We ran r²SCAN on S substituting for Sb (site 3 of 3) in Ga7AsSb6 (Imm2) (1 in 12) (remark: doubtful) and found that its ΔE<sub>sub</sub> is 0.04 eV.

We ran HSE06 on a neutral Ca vacancy in Ca2MgCu2 (P-3m1) (30-atom cell) and found that its DOS within ~0.4 eV of E<sub>F</sub> is 0.528 states/eV per atom.

When Ga5BN6 (P-62m) is calculated with r2SCAN+rVV10, the direction-averaged hole mass m<sub>h</sub> (harmonic mean) is 1.844 m0.

When the (100) surface of Ca<sub>4</sub>FeO<sub>5</sub> (I4/m) (t<sub>film</sub> = 11.0 Å) is calculated with GGA-PBEsol, the total magnetic moment per atom is 0.40 μ_B/atom.

We ran r²SCAN on a substitutional Si impurity at the Ga site in PdGaO<sub>2</sub> (P6<sub>3</sub>/mmc) (12.5% Si-doped) and found that its length of lattice vector a is 2.916 Å, its length of lattice vector c is 12.16 Å, its avg. dopant–NN distance (6 neighbors) is 1.819 Å and its ΔV/V (per-atom volumes) is -1.350 %.

When a substitutional Cr impurity at the W site in TaWMo<sub>3</sub>N<sub>5</sub> (P3m1) (substituted fraction x = 1/4) is calculated with r²SCAN, the length of lattice vector a is 2.879 Å, the length of lattice vector c is 14.22 Å, the avg. dopant–NN distance (6 neighbors) is 2.202 Å and the ΔV/V (per-atom volumes) is -0.521 %.

We ran MACE-MPA-0 (machine-learned potential) on LiFeHfTiO<sub>6</sub> (R3) and found that its bulk modulus B<sub>0</sub> is 119 GPa.

When the (10-10) surface of YScPd (P-62m) (t<sub>film</sub> = 6.1 Å) is calculated with GGA-PBEsol, the DOS within ~0.2 eV of E<sub>F</sub> is 1.794 states/eV per atom.

When the (11-20) surface of Ba<sub>2</sub>RhNi<sub>2</sub> (R-3m) (t<sub>film</sub> = 4.2 Å) is calculated with r²SCAN, the DOS within ~0.2 eV of E<sub>F</sub> is 0.901 states/eV per atom.

When the (010) surface of TiW<sub>3</sub> (Immm) (t<sub>film</sub> = 4.4 Å) is calculated with MS-B86bl, the DOS within ~0.2 eV of E<sub>F</sub> is 1.188 states/eV per atom.

We ran LDA on the (001) surface of AmP (Fm-3m) (14.0 Å film) and found that its surface energy σ is 1.04 J/m².

When Ti<sub>6</sub>CSb<sub>2</sub> (Fm-3m) is calculated with r²SCAN, the lowest q = 0 optical phonon frequency ν<sub>opt</sub> (minus sign if imaginary) is 102.4 cm-1.